Si (001) (2×1 phase, H-capped elsewhere), band of the skeletal bend at B bonded to two Cl and Si (mixed with the skeletal bend at Si bonded to B and three Si; motion of the slab's own bonds; one mode per cell) at the reacting site after the step BCl3(g) → BCl2* + Cl* (at the two atoms of one dimer (bare Si and bare Si)), 2.4 nm² supercell by PBEsol (remark: the product may have lower forms) → harmonic wavenumber 412 1/cm